RPBE//rev-vdW-DF2 predicts that CH3CH(CH3)OH(a) → CH3C(CH3)OH(a) + H(a) on the Mo(110) surface with a preadsorbed fluorine density of 10.7 atoms/nm² (1.12 nm² cell) (remark: the layer has a lower arrangement that the search missed; the barrier may be too high, as the path starts above the reactants' lowest state; the barrier may be too low, as DFT didn't follow the whole path) has an activation barrier from the adsorbed reactant of 1.71 eV.
r²SCAN+rVV10//rev-vdW-DF2 predicts that the reaction Ru(CH2CHCHCH2)(PhEt)* → Ru(CH2CHCHCH)(PhEt)* + H* on Ru(10-11) (PhEt: ethylbenzene) (remark: the same calculation in rev-vdW-DF2 missed its lab check; an adsorbate's ring lies on the surface, and has nearly left its metal) has an activation barrier from the adsorbed reactant of 0.34 eV.